formula & symmetry & functional & result \\
\hline
Nb1 Ta2 & I4/mmm, No. 139 & r2SCAN & interband ε2 at 3 eV 17; interband ε2 at 5 eV 19 \\
Au1 Pd3 Sc4 & R-3m, No. 166 & r2SCAN & interband ε2 at 3 eV 4.9; interband ε2 at 5 eV 12 \\
K1 Pu2 Rh1 S4 & Cmcm, No. 63 & r2SCAN & Bader volume averaged over K sites 20.3 Å³; Bader volume averaged over Rh sites 19.0 Å³; Bader volume averaged over Pu sites 19.9 Å³; Bader volume averaged over S sites 27.2 Å³ \\
Mn1 Mo1 Rh1 Si1 & F-43m, No. 216 & r2SCAN & stiffness coefficient c11 326 GPa; stiffness coefficient c12 158 GPa; stiffness coefficient c44 117 GPa \\